{"compound": "trigonal Cd4Hg2S3Se3", "space_group": "P3m1, no. 156", "method": "r2SCAN", "electron band mass [m₀]": 0.06}
{"compound": "tetragonal Ti5Co11", "space_group": "P4mm, no. 99", "system": "-0.8% (100) biaxial strain", "method": "PBEsol", "mean atomic volume [A^3/atom]": 11.4}